| Formula | Case | Theory | Remark | Result |
|---|---|---|---|---|
| a-HfO2 with 6.7 F/nm² | reaction [C4H9S]* + MoCl5 → Cl* + [C4H9S]MoCl4 at a full inhibitor layer of butanethiol (bound by BuSH + F* → C4H9S* + HF; 4.2 per nm²), less one molecule per cell,, supercell area of 1.19 nm² | optB88-vdW//r2SCAN+rVV10 | not checked against measurements; one patch of a glass that a learned potential made; the slab has a lower form | ΔEr for forming the adsorbed products from the non-interacting reactants -1.34 eV; ΔE, separated reactants → separated products 0.02 eV |
| pristine (100) surface of TiN | reaction [C6H6N]* + LaCp3 → C5H5* + [C6H6N]La(C5H5)2 (LaCp3 = tris(cyclopentadienyl)lanthanum) at a full inhibitor layer of aniline (bound by aniline → C6H6N* + ½ H2; 4.5 per nm²), 1.78 nm² supercell, gas pressure 10 Pa | transition-state theory on optB88-vdW//r2SCAN+rVV10 | not checked against measurements; an inhibitor lifts off the surface, over an unknown barrier; from a constrained structure, not a true saddle; its electronic state is in doubt; with estimated vibrations | log10[k(250 °C)/s⁻¹] for the adsorbed precursor state reacting -15.6 |
| bare W(110) | tetrakis(dimethylamido)hafnium adsorbed on a full inhibitor layer of imidazole (bound by imidazole → C3H3N2* + ½ H2; 6.1 per nm²), 1.48 nm² cell, gas at 10 Pa | transition-state theory on r2SCAN+rVV10 | not checked against measurements; with estimated vibrations | log10 of the fractional coverage of physisorbed or chemisorbed intact molecules in equilibrium with the gas at 250 °C, not counting reactions -8.9 |